## Ba2SrZn2Ga2 (space group R-3m, #166), (11-20) slab, thickness t = 9.0 Å
GGA-PBEsol results
surface energy per unit area: 0.67 J/m²

## HfTa2NbN4 (space group P3m1, #156)
r²SCAN results
density of states within about 0.4 eV of the Fermi energy: 0.229 states/eV per atom

## Y2Zn2Al (space group P4/mbm), (100) surface, 10.4 Å film
WC results
vacuum work function: 2.31 eV

## Nb3AlC2N2 (space group P3m1, #156), V_C^{0} defect (site 1 of 2), 32 atoms per supercell
HSE12 results
density of states within about 0.4 eV of the Fermi energy: 0.252 states/eV per atom

## A15 Mo3Si (space group Pm-3n)
HLE17 results
density of states within about 0.4 eV of the Fermi energy: 0.517 states/eV per atom

## ZrRhCuIn (space group F-43m)
GGA-PBEsol results
E_form: -0.47 eV/atom

## PtCu3 (space group P6_3/mmc, #194), (0001) slab, thickness t = 6.3 Å
MACE-MPA-0 (machine-learned potential) results
surface energy per unit area: 1.25 J/m²

## Ni3Cu (space group C2/m), (010) surface, 4.9 Å film
r²SCAN results
density of states within about 0.2 eV of the Fermi energy: 0.789 states/eV per atom
electron spin polarization in an energy window around E_F: -54.08 %
largest atomic spin magnetic moment: 0.892 Bohr magnetons

## LaYGaAl (space group F-43m, #216), V_Y^{0} defect, 32-atom cell, chemical potentials of the pure elements
r2SCAN+SOC results
remark: doubtful: it includes the strain energy of another functional's geometry
defect formation energy: 2.38 eV

## LaTeSe2O (space group P4/nmm, #129), (100) slab, thickness t = 4.1 Å
BEEF-vdW results
vacuum work function: 3.90 eV

## Fe3Ni2 (space group Pmna), (100) surface, 6.0 Å film
GGA-PBEsol results
magnetic moment per atom: 1.87 Bohr magnetons per atom

## VSiSb (space group P4/nmm), (100) surface, 5.3 Å film
LDA results
computed energy band gap: 0.00 eV

## Sr5Ca (space group Pmmn, #59)
HSE06 results
computed highest occupied to lowest unoccupied eigenvalue gap: 0.000 eV

## Sb4STe5, sheet
GAM results
VBM depth below vacuum: 4.86 eV

## VNiGe (space group Pnma), (010) surface, 5.4 Å film
r²SCAN results
magnetic moment per atom: 0.73 Bohr magnetons per atom

## zinc carbodiimide (space group R-3m, #166), (10-10) slab, thickness t = 9.3 Å
r²SCAN results
VBM depth below vacuum: 5.11 eV

## scandium sesquiselenide, atomically thin sheet
r2SCAN+rVV10 results
VBM depth below vacuum: 6.68 eV

## tantalum disulphide (space group R-3m, #166), Ag_Ta defect, substitution level 1/8
rVV10 results
density of states within about 0.4 eV of the Fermi energy: 0.486 states/eV per atom

## CsHSe (space group R3m, #160)
PET-OMat-S (machine-learned potential) results
incompressibility: 8 GPa

## MnFe3Co (space group Imm2, #44), (100) slab, thickness t = 3.6 Å
GGA-PBEsol results
remark: doubtful
average nearest-neighbor distance ⟨d_NN⟩: 2.349 Å
slab thickness between the outermost nuclei: 2.798 Å
minimum interatomic distance: 2.270 Å

## SrNiAl2 (space group R-3m), (11-20) surface, 8.3 Å film
GGA-PBEsol results
vacuum work function: 3.57 eV

## La2Ru2SnSi (space group P4mm)
HSE06 results
density of states within about 0.4 eV of the Fermi energy: 0.583 states/eV per atom

## YSc2AlC (space group P4/mmm), neutral Y vacancy, 30-atom cell
r²SCAN results
density of states within about 0.4 eV of the Fermi energy: 0.499 states/eV per atom

## δ-Pd2Al3, Pb_Al defect (11-fold site), substitution level 1/27
OFR2 results
remark: doubtful: it includes the strain energy of another functional's geometry
energy of substitution: 1.63 eV